Computed values

Calculations on Sr2Au3Ga2 [No. 63] with r²SCAN yield a reflectance (450 nm) of 51 %, a reflectance (550 nm) of 52 %, a reflectance (633 nm) of 56 % and a reflectance (650 nm) of 57 %.
With r²SCAN, we obtain for IrPd2Pt [No. 99] a reflectance (450 nm) of 73 %, a reflectance (550 nm) of 77 %, a reflectance (633 nm) of 78 % and a reflectance (650 nm) of 79 %.
Calculations on Cr5B2P [No. 140] with r²SCAN yield a reflectance (450 nm) of 51 %, a reflectance (550 nm) of 55 %, a reflectance (633 nm) of 56 % and a reflectance (650 nm) of 57 %.
With r²SCAN, we obtain for NbFe4Al3 [No. 123] a reflectance (450 nm) of 49 %, a reflectance (550 nm) of 51 %, a reflectance (633 nm) of 47 % and a reflectance (650 nm) of 46 %.
With r²SCAN, we obtain for PuNi3-type GdFe3 a reflectance (450 nm) of 51 %, a reflectance (550 nm) of 54 %, a reflectance (633 nm) of 57 % and a reflectance (650 nm) of 57 %.
With r²SCAN, we obtain for Mg5ZnAl2 [No. 63] a reflectance (450 nm) of 89 %, a reflectance (550 nm) of 89 %, a reflectance (633 nm) of 89 % and a reflectance (650 nm) of 89 %.
Calculations on ScPdGa [No. 194] with r²SCAN yield a reflectance (450 nm) of 44 %, a reflectance (550 nm) of 48 %, a reflectance (633 nm) of 52 % and a reflectance (650 nm) of 52 %.
With r²SCAN, we obtain for Y2PdSi [No. 38] a reflectance (450 nm) of 44 %, a reflectance (550 nm) of 50 %, a reflectance (633 nm) of 52 % and a reflectance (650 nm) of 51 %.
Calculations on ScCoPdSn [F-43m] with r²SCAN yield a reflectance (450 nm) of 44 %, a reflectance (550 nm) of 50 %, a reflectance (633 nm) of 42 % and a reflectance (650 nm) of 42 %.
With r²SCAN, we obtain for Y2Ir2Zn [C2/c] a reflectance (450 nm) of 47 %, a reflectance (550 nm) of 48 %, a reflectance (633 nm) of 52 % and a reflectance (650 nm) of 52 %.
Calculations on Ta6NbRh [Amm2] with r²SCAN yield a reflectance (450 nm) of 56 %, a reflectance (550 nm) of 61 %, a reflectance (633 nm) of 63 % and a reflectance (650 nm) of 64 %.
Calculations on TiPdIn2 [P4/mmm] with r²SCAN yield a reflectance (450 nm) of 44 %, a reflectance (550 nm) of 44 %, a reflectance (633 nm) of 46 % and a reflectance (650 nm) of 47 %.
Calculations on Ag3Au2Ga [No. 25] with r²SCAN yield a reflectance (450 nm) of 65 %, a reflectance (550 nm) of 65 %, a reflectance (633 nm) of 75 % and a reflectance (650 nm) of 77 %.
With r²SCAN, we obtain for Pd2PtGe [P4/mmm] a reflectance (450 nm) of 65 %, a reflectance (550 nm) of 67 %, a reflectance (633 nm) of 66 % and a reflectance (650 nm) of 64 %.
Calculations on V2RuIr5 [No. 55] with r²SCAN yield a reflectance (450 nm) of 72 %, a reflectance (550 nm) of 67 %, a reflectance (633 nm) of 65 % and a reflectance (650 nm) of 66 %.
With r²SCAN, we obtain for Au2ZnSn [No. 59] a reflectance (450 nm) of 71 %, a reflectance (550 nm) of 66 %, a reflectance (633 nm) of 61 % and a reflectance (650 nm) of 62 %.
Calculations on Mg2PtAg [No. 47] with r²SCAN yield a reflectance (450 nm) of 66 %, a reflectance (550 nm) of 70 %, a reflectance (633 nm) of 77 % and a reflectance (650 nm) of 78 %.
Calculations on Ti2TaNb [No. 216] with r²SCAN yield a reflectance (450 nm) of 47 %, a reflectance (550 nm) of 46 %, a reflectance (633 nm) of 49 % and a reflectance (650 nm) of 51 %.
With r²SCAN, we obtain for Sr2Zn15Ga2 [No. 166] a reflectance (450 nm) of 74 %, a reflectance (550 nm) of 72 %, a reflectance (633 nm) of 71 % and a reflectance (650 nm) of 70 %.
With r²SCAN, we obtain for PtAu6Zn10 [No. 162] a reflectance (450 nm) of 68 %, a reflectance (550 nm) of 72 %, a reflectance (633 nm) of 75 % and a reflectance (650 nm) of 75 %.
With r²SCAN, we obtain for Zr4TiN5 [I4/m] a reflectance (450 nm) of 61 %, a reflectance (550 nm) of 83 %, a reflectance (633 nm) of 89 % and a reflectance (650 nm) of 90 %.
Calculations on Li2Ti2Ir2GaSi [No. 115] with r²SCAN yield a reflectance (450 nm) of 57 %, a reflectance (550 nm) of 53 %, a reflectance (633 nm) of 48 % and a reflectance (650 nm) of 47 %.
With r²SCAN, we obtain for Ba3Ag [No. 71] a reflectance (450 nm) of 42 %, a reflectance (550 nm) of 44 %, a reflectance (633 nm) of 48 % and a reflectance (650 nm) of 48 %.
Calculations on Ca2Cu2Ge [No. 15] with r²SCAN yield a reflectance (450 nm) of 52 %, a reflectance (550 nm) of 57 %, a reflectance (633 nm) of 58 % and a reflectance (650 nm) of 58 %.
With r²SCAN, we obtain for MgIn19 [No. 123] a reflectance (450 nm) of 91 %, a reflectance (550 nm) of 90 %, a reflectance (633 nm) of 90 % and a reflectance (650 nm) of 90 %.
Calculations on Zr2In [No. 12] with r²SCAN yield a reflectance (450 nm) of 56 %, a reflectance (550 nm) of 54 %, a reflectance (633 nm) of 53 % and a reflectance (650 nm) of 53 %.
With r²SCAN, we obtain for Cu6Au2Al [No. 12] a reflectance (450 nm) of 55 %, a reflectance (550 nm) of 69 %, a reflectance (633 nm) of 78 % and a reflectance (650 nm) of 79 %.
With r²SCAN, we obtain for Hf2Pd9Zn [P4/mmm] a reflectance (450 nm) of 62 %, a reflectance (550 nm) of 59 %, a reflectance (633 nm) of 57 % and a reflectance (650 nm) of 56 %.
With r²SCAN, we obtain for CrH2 [No. 139] a reflectance (450 nm) of 41 %, a reflectance (550 nm) of 46 %, a reflectance (633 nm) of 47 % and a reflectance (650 nm) of 48 %.
With r²SCAN, we obtain for ZrPdZn2 [No. 59] a reflectance (450 nm) of 49 %, a reflectance (550 nm) of 51 %, a reflectance (633 nm) of 53 % and a reflectance (650 nm) of 52 %.
Calculations on Nb6WRh [No. 139] with r²SCAN yield a reflectance (450 nm) of 59 %, a reflectance (550 nm) of 63 %, a reflectance (633 nm) of 66 % and a reflectance (650 nm) of 66 %.
Calculations on Hf2MoCo [No. 123] with r²SCAN yield a reflectance (450 nm) of 50 %, a reflectance (550 nm) of 49 %, a reflectance (633 nm) of 49 % and a reflectance (650 nm) of 50 %.